First-principles data

We ran hybrid DFT (HSE06) on CsRbKSb (space group F-43m, cubic) (remark: doubtful) and found that its harmonic average of the effective mass of holes over crystal directions is 0.854 m₀. When KNa3Te2 (space group P-4m2, tetragonal) is calculated with DFT (r2SCAN) (remark: doubtful), the harmonic average of the effective mass of holes over crystal directions is 1.036 m₀. When CsRbK2ZnSb2 (space group R3m, rhombohedral) is calculated with DFT (PBEsol), the harmonic average of the effective mass of holes over crystal directions is 1.284 m₀, the Hill shear modulus is 3.98 GPa, the Young's modulus (Voigt–Reuss–Hill average) is 10.79 GPa, the C11 is 20.52 GPa and the C12 is 7.39 GPa. We ran DFT (r2SCAN) on InGaAlN3 (space group Cm) (remark: doubtful) and found that its harmonic average of the effective mass of holes over crystal directions is 0.465 m₀. We ran HSE06+D3(BJ) on Hf4N4AtBr3 (space group Fmm2, orthorhombic) and found that its harmonic average of the effective mass of holes over crystal directions is 0.460 m₀, its Hill shear modulus is 33.31 GPa, its Young's modulus (Voigt–Reuss–Hill average) is 81.23 GPa, its maximum zone-centre phonon frequency ω_max of the modelled cell is 813.1 1/cm, its mixing energy relative to HfNAt and HfNBr in the Pmmn structure is 0.969 meV per atom and its isotropic Poisson ratio (VRH) is 0.219. When Rb2Zn2OSeS (space group Cm) is calculated with DFT (LDA), the harmonic average of the effective mass of holes over crystal directions is 0.625 m₀ and the maximum zone-centre phonon frequency ω_max of the modelled cell is 668.2 1/cm. We ran TPSS on LiAgPbSnS2Se2 (space group P1) and found that its harmonic average of the effective mass of holes over crystal directions is 0.704 m₀ and its mixing energy relative to Li2PbSnS2Se2 and Ag2PbSnS2Se2 in the C2 structure is 9.913 meV per atom. We ran MS1 on CsRbO (space group F-43m) and found that its harmonic average of the effective mass of holes over crystal directions is 2.897 m₀. When Ga5NP4 (space group I-4, tetragonal) is calculated with DFT (r2SCAN), the harmonic average of the effective mass of holes over crystal directions is 0.286 m₀. When BeAg2I3Br (space group Cm, monoclinic) is calculated with DFT (r2SCAN) (remark: doubtful), the harmonic average of the effective mass of holes over crystal directions is 0.735 m₀. We ran BEEF-vdW on BiScO2S (space group P4mm) (remark: doubtful) and found that its harmonic average of the effective mass of holes over crystal directions is 0.726 m₀. When FrAlO2 (space group Fd-3m) is calculated with AM05 (remark: doubtful), the harmonic average of the effective mass of holes over crystal directions is 1.661 m₀. When TlPbI3 (space group R-3) is calculated with DFT (r2SCAN), the harmonic average of the effective mass of holes over crystal directions is 0.543 m₀, the Hill shear modulus is 2.90 GPa, the Young's modulus (Voigt–Reuss–Hill average) is 8.18 GPa, the C11 is 18.40 GPa and the C12 is 14.43 GPa. When HfAuAl (space group F-43m, cubic) is calculated with SCAN, the harmonic average of the effective mass of holes over crystal directions is 1.015 m₀. We ran DFT (LDA) on MgHg2S3 (space group Cc, monoclinic) and found that its harmonic average of the effective mass of holes over crystal directions is 0.234 m₀. When Mg4HgO5 (space group I4/m, tetragonal) is calculated with WC, the harmonic average of the effective mass of holes over crystal directions is 1.737 m₀. We ran rVV10 on MgAsSe3 (space group R-3, rhombohedral) (remark: doubtful) and found that its harmonic average of the effective mass of holes over crystal directions is 0.861 m₀. When Na3ClF2 (space group P-3m1, trigonal) is calculated with DFT (PBEsol) (remark: doubtful), the harmonic average of the effective mass of holes over crystal directions is 1.135 m₀. When ZnAlBiTe (space group R3m, rhombohedral) is calculated with DFT (r2SCAN), the harmonic average of the effective mass of holes over crystal directions is 0.104 m₀. When B4PAs2Sb (space group R3m) is calculated with MS2, the harmonic average of the effective mass of holes over crystal directions is 0.306 m₀. We ran MS1 on BaPbTe2 (space group R-3m) (remark: doubtful) and found that its harmonic average of the effective mass of holes over crystal directions is 0.416 m₀. We ran r²SCAN+D3(BJ) on Sr2As2O2Se3 (space group C2/m, monoclinic) and found that its harmonic average of the effective mass of holes over crystal directions is 0.297 m₀. We ran DFT (LDA) on Na2InI3 (space group Immm, orthorhombic) and found that its harmonic average of the effective mass of holes over crystal directions is 0.423 m₀. We ran DFT (PBEsol) on SrSnSb2O8 (space group C2/m) (remark: doubtful: two programs disagree under PBEsol) and found that its harmonic average of the effective mass of holes over crystal directions is 2.541 m₀. When FrFeF6 (space group R-3m, rhombohedral) is calculated with DFT (PBEsol) (remark: doubtful: two programs disagree under PBEsol), the harmonic average of the effective mass of holes over crystal directions is 3.544 m₀ and the largest on-site spin moment is 2.241 μB. We ran vdW-DF3-opt1 on Cd2Ge2P3As (space group C2) and found that its harmonic average of the effective mass of holes over crystal directions is 0.081 m₀. We ran DFT (PBEsol) on Ga2BAs2Sb (space group Imm2, orthorhombic) and found that its harmonic average of the effective mass of holes over crystal directions is 0.119 m₀, its Hill shear modulus is 52.78 GPa, its Young's modulus (Voigt–Reuss–Hill average) is 129.3 GPa, its isotropic Poisson ratio (VRH) is 0.225 and its calculated Vickers hardness (empirical relation) is 7.970 GPa. When AuGaS2 (space group R-3m, rhombohedral) is calculated with DFT (PBEsol), the harmonic average of the effective mass of holes over crystal directions is 0.534 m₀, the Hill shear modulus is 22.99 GPa, the Young's modulus (Voigt–Reuss–Hill average) is 63.00 GPa, the C11 is 100.0 GPa and the C12 is 40.09 GPa. We ran DFT (r2SCAN) on Sr2PdPtO6 (space group P312) and found that its harmonic average of the effective mass of holes over crystal directions is 2.538 m₀, its maximum zone-centre phonon frequency ω_max of the modelled cell is 627.9 1/cm and its mixing energy relative to SrPdO3 and SrPtO3 in the P6322 structure is -2.100 meV per atom. When Mg4CdS5 (space group I-4m2, tetragonal) is calculated with TASK (remark: doubtful), the harmonic average of the effective mass of holes over crystal directions is 1.023 m₀. We ran mTASK on CsAlC2S3O3 (space group P1, triclinic) (remark: doubtful) and found that its harmonic average of the effective mass of holes over crystal directions is 1.323 m₀. We ran SOGGA on CaBa2Br6 (space group R-3m, rhombohedral) and found that its harmonic average of the effective mass of holes over crystal directions is 2.013 m₀.